With ωB97M-V//ωB97X-D3(BJ), we obtain for the gas-phase dissociative ionization e⁻ + SiBr(NMe2) → SiBr + NMe2⁺ + 2 e⁻ (remark: not checked against measurements; a ground state's spin is unsure; the ion is taken intact, though it has a lower isomer) a thermochemical threshold energy at 0 K of 12.85 eV. With BEEF-vdW on rev-vdW-DF2 geometries, we obtain for an ordered monolayer of the sulfonic acid C10H5F17O3S (R-SO3H → RSO3* + H*, R = 1H,1H,2H,2H-perfluorodecyl, H* on a surface anion) on adsorbate-free α-Al2O3(0001) (remark: this kind of calculation missed its lab check; at one density or more, a surface atom has sunk, which raises the work function, and another form may be as low) a packing density with the lowest energy per molecule (out of 2.04, 2.56 and 3.41) of 2.04 molecules/nm². With r2SCAN+rVV10//rev-vdW-DF2, we obtain for SiCl2* → SiCl* + Cl* on Mo(110) precovered with 14.3 Si/nm² (1.12 nm² of surface per periodic cell) (remark: the same calculation in rev-vdW-DF2 missed its lab check on clean surfaces' barriers; the surface itself rearranges; the layer rearranges into a higher form than its reference, and a lower one may exist) an activation barrier from the adsorbed reactant of 0.64 eV. Calculations on a Cl atom (in Cl3Hf; bonded to Hf, and to Ga of the surface) of the adsorbed product of the step O-H* + HfCl4 → O-HfCl3* + HCl on amorphous InGaZnO4 with a surface OH density of 6.9 nm⁻² (coverage = 0.86/nm2) with r2SCAN on r2SCAN+rVV10 geometries (remark: one small patch, and a learned potential made the glass; the surface is metastable, as it has a lower form; the product may have lower forms) yield a Bader charge of Cl (ground state) of -0.68 e, a Bader charge of Cl (with the core hole, counting its charge) of 0.02 e and an adsorbate's gain of Bader electrons with the core hole (which overstates the charge transfer) of 0.19. Calculations on an inhibitor layer of hexanethiol (bound by HexSH → C6H13S* + ½ H2) on clean TiN(100) (cell footprint 1.78 nm²) with rev-vdW-DF2//r2SCAN+rVV10 (remark: r2SCAN+rVV10 missed its lab check on layers' densities and losses; its electronic state is in doubt) yield a reaction energy per added molecule (from 5.6 to 6.2 per nm²) of 0.60 eV. Calculations on the zinc–krypton neutral-atom pair in isolation (lowest state found, φ defined by V(r) = (Z_1Z_2e²/4πε_0r)φ(r)) with scalar-relativistic r2SCAN (remark: not checked against measurements) yield a screening function (1.2 Å apart) of 0.00399, a screening function (1.3 Å apart) of 0.00291, a screening function (1.4 Å apart) of 0.00214, a screening function (1.5 Å apart) of 0.00157, a screening function (1.6 Å apart) of 0.00117 and a screening function (1.8 Å apart) of 0.000665. With r2SCAN+rVV10, we obtain for orthorhombic antipolar HfO2 (space group No. 61, Pbca) containing calcium on 3.12% of its cation sites and charge-balancing oxygen vacancies on 1.56% of its O sites (epitaxial constraint: polar phase (111), biaxial strain -1%, orientation of lowest energy for this phase, 1 SQS, Hf31CaO63) (remark: not checked against measurements) an energy relative to the polar Pca21 film of -21.1 meV per formula unit. Calculations on the reactant complex of the gas-phase protolysis Si(CH3)3(N(CH3)2) + HCOOH → Si(CH3)2(N(CH3)2)(OCHO) + CH4 (singlet state) with PBE0-D3(BJ)//ωB97X-D3(BJ) (remark: not checked against measurements) yield an enthalpy at 298 K relative to the separated reactants of -52.5 kJ/mol.